Calculated properties

Calculations on rhombohedral PbSnSTe [No. 160] with PW91 yield a calculated band gap E_g of 0.28 eV.